Simulation summary

- cubic GaP in F-43m, no. 216, interstitial sodium at an intrinsic stacking fault on the (111) plane, q = +1: r2SCAN (VASP) Q_Bader(Na), lowest-energy fault site 0.8 e, minimum Na–P separation for the most stable site within the fault 2.642 angstrom, QTAIM charge of Na at a site remote from the fault 0.8 e, minimum Na–Ga distance far from the fault plane 2.561 angstrom
- cubic W in Im-3m, no. 229, uniaxial tension along [111] superimposed on a constant hydrostatic pressure of 4 GPa, other stress components relaxed, stress and strain relative to the hydrostatic state: r2SCAN meta-GGA length of the most stretched W–W bond at 12.5% tensile strain 3.073 angstrom, length of the most stretched W–W bond at 15% tensile strain 3.141 angstrom, length of the most stretched W–W bond at 17.5% tensile strain 3.210 angstrom, length of the most stretched W–W bond at 20% tensile strain 3.278 angstrom, length of the most stretched W–W bond at 22.5% tensile strain 3.346 angstrom, length of the most stretched W–W bond at 25% tensile strain 3.415 angstrom
- Si(100)-(2×1):F with F–Si–Si–F dimers, C atom (in C5H5N; bonded to H, C and N) of reacted pyridine (inserted into a surface Si-Si bond), surface coverage 0.85 nm⁻²: r2SCAN ΔSCF on r2SCAN+rVV10 geometries (remark: other products may be lower) C 1s BE (vs. E_vac of the adsorbate-free surface, one-point calibration to experiment) 290.94 eV
- Si0.5Ge0.5(100), with OH on each dimer's Si and H on its Ge, on alternate sides of the row, surface Si atom (bonded to O and 3 Ge; 1.5 Å below the surface's top heavy atom): r2SCAN ΔSCF on r2SCAN+rVV10 geometries (remark: one random arrangement of the alloy) Si 2p3/2 CEBE (vs. vacuum, calibrated to one measured line) 104.56 eV, Si 2p3/2 binding energy shift relative to the substrate peak 0.93 eV, initial-state part of BE(Si 2p3/2) − BE(substrate Si 2p3/2) 0.59 eV, ΔBE_final(Si 2p3/2) vs. substrate peak 0.34 eV
- aqueous reaction in which F⁻ breaks the Ge-Ge bond of the Ge model cluster GeH2(OH)-GeH3, 3 additional explicit water molecules, 1 M etchant, associative mechanism, second alternative to the lowest pathway found: ωB97M-V/SMD//B3LYP-D4 (remark: this method missed its lab check; rough, as a constrained structure stands in for a saddle; ωB97M-V's barriers for Ge and SiGe are far above those from measured etch rates) largest free energy barrier at 25 °C measured from the reactants or any preceding minimum 127.3 kJ/mol
- cubic Laves phase CaAl2, r2SCAN-relaxed structure: r2SCAN + Boltzmann transport with a constant mean free path (remark: this method missed its lab check) 295 K ordinary Hall coeff. (low field, − for electrons, + for holes) 3.18 ×10⁻¹⁰ m³/C
- GaAs in F-43m, no. 216, ordered Be-for-Ga substitution (1 per 8 Ga sites), neutral Ga7BeAs8 supercell, space group F-43m, (111)[11-2] shear, all other stress components relaxed: DFT (PBEsol) Cauchy shear stress at 1.4% shear strain 0.41 GPa, Cauchy shear stress at 3.5% shear strain 1.00 GPa, Cauchy shear stress at 7% shear strain 1.89 GPa, Cauchy shear stress at 10.5% shear strain 2.73 GPa, Cauchy shear stress at 14% shear strain 3.45 GPa, Cauchy shear stress at 17.5% shear strain 4.06 GPa
- SiH(NMe2)3 adsorbed on TiN(111), with a full layer of O in the places of the next N, 1.08 intact molecules per nm²: r2SCAN+rVV10 (remark: an idealized termination; at best metastable, as a reacted form is lower in r2SCAN+rVV10; a bond of the surface opens) E_def(surface) 1.70 eV, adsorbate contribution to the deformation energy 0.81 eV, E_int between the deformed adsorbate and surface -3.96 eV, nonlocal dispersion component of E_ads -0.68 eV
- the gas-phase reaction Al(EtCp)I2 → Al(cyclo[C(CH2)CHCHCHCH])I2 + CH3: r2SCAN-D4//PBE0-D3(BJ) (remark: not checked against measurements) reaction enthalpy Δ_rH at T = 298 K 291.6 kJ/mol
- electron-impact ion-pair formation from gas-phase IrOF giving IrO⁺ and F⁻: CCSD(T)//ωB97X-D3(BJ) (remark: not checked against measurements; some of this molecule's thresholds have a large triples correction) thermodynamic energy threshold E_thr at 0 K 11.44 eV
- OH-terminated α-cristobalite SiO2(101) bearing 4.9 single Si–OH groups per square nanometer, Hf atom (in C6H17HfN2O; bonded to O and 2 N, and to 2 O of the surface) of the adsorbed product of the step O-Hf(NEtMe)3* + H2O → O-Hf(NEtMe)2(OH)* + HNEtMe (earlier: Hf(NEtMe)4 binds at O-H and loses NEtMe as HNEtMe), surface coverage 0.61 nm⁻²: HSE06 ΔSCF on r2SCAN+rVV10 geometries (remark: its lab check passed, but had no case like this; its calibration, in a metal, may not carry over; the product may have lower forms; less sure for a transition metal in a compound) Hf 4f7/2 BE (vs. E_vac of the adsorbate-free surface, one-point calibration to experiment) 21.16 eV
- indium zinc oxide (amorphous, 5 In per 1 Zn), O atom (bonded to 3 In and 1 Zn; to 4 In and 1 Zn without the defect; 3.34 Å from the defect) at an O vacancy (charge +2; the missing O was bonded to 4 In; nearest metals In at 2.1 Å, In at 2.2 Å, In at 2.4 Å, In at 2.8 Å and In at 3.6 Å): r2SCAN meta-GGA (remark: such values missed their lab check; a learned potential made the glass) ¹⁷O NMR quadrupolar coupling parameter C_Q -1.23 MHz, η (EFG) 0.84
- an adatom of Ni on free-standing monolayer 1T-HfS2: HSE06 hybrid DFT (remark: a hybrid suits the metal reservoir poorly; not checked against measurements) formation energy for charge state q = 0, with μ_Ni from face-centered cubic Ni 0.45 eV
- hydroxylated monoclinic ZrO2(-111), with 4.5 bridging OH per nm², reaction C3H9OSi* + H2O → C3H10OSi + OH* at a full inhibitor layer of (dimethylamino)trimethylsilane (bound by SiMe3(NMe2) + H* → SiC3H9* + C2H7N; 3.0 per nm²), 1.33 nm² cell: HSE06-D3(BJ)//r2SCAN+rVV10 (remark: r2SCAN+rVV10 missed its lab check on layers' densities and losses; a higher saddle may lie on the way) barrier height measured from the adsorbed state 0.93 eV, TS energy relative to separated reactants 0.19 eV
- the reaction RuO(dmbd)* → RuO* + dmbd* on Ru(0001), dmbd: 2,3-dimethylbutadiene: optB88-vdW//rev-vdW-DF2 (remark: the same calculation in rev-vdW-DF2 missed its lab check; the barrier may be too low, as DFT didn't follow the whole path; DFT didn't follow the whole path; an earlier saddle may be higher) E_TS − E_IS, with the adsorbed reactant as initial state 0.98 eV
- cubic Ir in Fm-3m, no. 225, B interstitial defect (B(i)): PBEsol + defect scattering theory (remark: spin-orbit coupling would change it) Δρ_0/c in the dilute limit 1.80 μΩ cm per at.%
- reaction SiBr* + H* → HBr* + Si* on Si-terminated C54-TiSi2(111): RPBE//rev-vdW-DF2 (remark: not checked against measurements; the surface itself rearranges) ΔE_rxn (species adsorbed separately) 0.92 eV
- 2H-WS2 in P63/mmc, no. 194, Sn atom occupying a W lattice site (SnW): DD-RSH-CAM zero-phonon line for hole capture in charge state -2 1.08 eV, lattice reorganization energy λ (h⁺ capture, initial q = -2) 0.04 eV, peak emission energy E_em for hole capture at charge -2 (if radiative) 1.03 eV, luminescence band width at 300 K for capture of a hole by the defect with charge -2 0.11 eV
- hexagonal WC in P-6m2, no. 187, freestanding [2-1-10]-oriented nanowire, 0.43 nm in diameter,, wire stoichiometry W2C2, 4 atoms in the 1D unit cell, temperature 300 K, axial current flow: r2SCAN meta-GGA (remark: not checked against measurements; partly reconstructed from the ideal cut; another spin state competes) ballistic conductance 2.79 G₀, conductance per unit cross-section in the ballistic limit 1.51 ×10¹⁵ S/m², ballistic conductance per unit area relative to bulk 5.70, relative conductivity σ/σ_bulk (constant-τ approximation, same τ for both) 6.79
- C in Fd-3m, interstitial Si, neutral, 2 unpaired electrons: DFT (PBEsol) (remark: from a small supercell, whose images affect the defect strongly) d(Si–C) for the 5th nearest C atom 1.87 angstrom, spring constant along the line from silicon to the 5th closest carbon atom 8.8 eV/Å²
- CH3OH adsorbed on Rh(111) precovered with 7.0 Cl per nm², 1.01 nm² cell: r2SCAN+rVV10//rev-vdW-DF2 (remark: the same calculation in rev-vdW-DF2 missed its lab check on clean surfaces; the slab's lower magnetic state isn't used) adsorption energy (negative values indicate binding) -0.62 eV, adsorption energy difference from the bare surface (positive if weaker) 0.20 eV
- reaction (Cp)* → cyclo[CCHCHCHCH]* + H* on Si-terminated CoSi2(111) precovered with 2.0 Co(Cp) per nm², surface cell area 1.49 nm²: rev-vdW-DF2 breaking C-H bond distance at the TS 1.53 angstrom, abs(ν_imag) at the TS, rigid slab 747 1/cm, q_ads(TS), net Bader charge -0.96 e, zero-point vibrational energy correction to the forward reaction barrier -0.15 eV
- amorphous In2O3, In atom (bonded to 6 O; 3.37 Å from the defect) at interstitial H (charge +1; as a hydroxyl; nearest metals In at 2.7 Å, In at 2.7 Å, In at 2.7 Å, In at 2.8 Å and In at 2.9 Å): HSE06 on r2SCAN geometries (remark: such values missed their lab check, which had only other elements; a learned potential made the glass) ¹¹⁵In NMR quadrupolar coupling parameter C_Q -292 MHz
- a regular In-O bond near the interface of amorphous Al2O3 on amorphous InGaZnO4, 3.3 Å into the amorphous InGaZnO4 from interface 2, total charge 0, reaction: In-O + HF → In-F + H-O: RPBE (remark: one path at one site in one model; more than one step, with one saddle converged; not checked against measurements) transition-state energy relative to the isolated neutral site and gas-phase HF 0.78 eV
- Cl interstitial in 2:1:2 (In:Ga:Zn) amorphous In-Ga-Zn oxide, at a site where it rests at charge -1 as a chloride ion, with Cl bonded to Zn at 2.62 Å, In at 2.62 Å, Zn at 2.83 Å, Zn at 2.83 Å, Fermi level at the conduction band minimum, against ½Cl2: DD-PBE0 (remark: a learned potential made the glass; not checked against measurements; one site in one model) formation energy of the defect in the -1 charge state -0.46 eV
- 4H-SiC, In atom occupying a Si lattice site (InSi), 4H structure, h site of the Si sublattice, defect charge -1, 1 × 10^20 defects per cm³, scattering by free carriers omitted: PBEsol (partly with r2SCAN force constants) + T-matrix and Boltzmann transport (remark: the same calculation in r2SCAN missed its lab check on dopants that give free carriers; from a small supercell, whose images affect the defect strongly) mean rate of pure mass-difference scattering of phonons by defects at 2 THz 1.0 ns⁻¹, mean rate of pure mass-difference scattering of phonons by defects at 3 THz 8.3 ns⁻¹, mean rate of pure mass-difference scattering of phonons by defects at 4 THz 63 ns⁻¹, mean rate of pure mass-difference scattering of phonons by defects at 6 THz 260 ns⁻¹, mean rate of pure mass-difference scattering of phonons by defects at 8 THz 71 ns⁻¹, mean rate of pure mass-difference scattering of phonons by defects at 12 THz 62 ns⁻¹
- the reaction SiHCl3* → SiCl3* + H* on Si-terminated tetragonal WSi2(112): RPBE//rev-vdW-DF2 (remark: not checked against measurements) ΔE_rxn (species adsorbed separately) -1.26 eV
- TaSi2 in P6222, off-center Cl on Ta's site: DFT (PBEsol) (remark: not checked against measurements) formation energy relative to the most stable Cl site in the extreme Ta-rich limit, where a native defect has zero formation energy 4.77 eV, formation energy relative to the most stable Cl site in the extreme Si-rich limit, where a native defect has zero formation energy 0.00 eV, formation energy relative to the most stable Cl site, at the midpoint of the chemical potential range 1.66 eV
- bare Cu(111) slab, reaction Hf(NMe2)4 → Hf(NMe2)3* + NMe2* (Hf(NMe2)4 = tetrakis(dimethylamido)hafnium) at a full inhibitor layer of pyrrole (bound by pyrrole → C4H4N* + ½ H2; 4.0 per nm²), 1.48 nm² supercell: optB88-vdW//r2SCAN+rVV10 (remark: not checked against measurements; the inhibitors move aside, over an unknown barrier) TS energy relative to separated reactants -0.28 eV, barrier height measured from the adsorbed state 0.78 eV, reaction energy to the adsorbed products, relative to the separated reactants -1.06 eV
- O interstitial in amorphous In-Ga-O (In:Ga = 1:5), at a site where it relaxes in charge state 0 to a peroxide ion, with O–Ga bonds of 1.91 and 2.04 Å on one O and 2.08 and 2.21 Å on the other: HISS (remark: a learned potential made the glass; not checked against measurements, and a related check on crystals missed; a single hole may be bound too weakly; one site in one model; includes a lasting rearrangement of the glass) effective correlation energy U -0.65 eV
- pseudomorphic V film on Ir(100), film thickness of 3 monolayers: r2SCAN+rVV10 electronic work function (EWF) 3.70 eV, closest film–substrate contact to Ir, first film layer 2.58 angstrom, abs(μ_spin) per atom (Hirshfeld, top layer) 1.79 μB, top-layer d-band centroid relative to the Fermi energy 0.62 eV
- amorphous Ga2O3, O atom (bonded to 3 Ga; to 4 Ga without the defect; 3.40 Å from the defect) at interstitial H (charge -1; as a hydroxyl; nearest metals Ga at 2.4 Å, Ga at 2.4 Å, Ga at 2.8 Å, Ga at 3.0 Å and Ga at 3.3 Å): LAK on r2SCAN geometries (remark: such values missed their lab check; a learned potential made the glass; metals trap two of the electrons, and in HSE06 such forms are almost never as stable as charge +1; includes a lasting rearrangement of the glass) ¹⁷O NMR quadrupolar coupling parameter C_Q 4.88 MHz